NbCl5 on an otherwise clean Cu(111) surface, 1.14 intact molecules per nm²; r2SCAN+rVV10; shortest Nb(adsorbate)-Cu(surface) bond length 2.62 Å; shortest Cl(adsorbate)-Cu(surface) bond length 2.35 Å; largest change in d(Nb–Cl) from the free to the adsorbed molecule 0.284 Å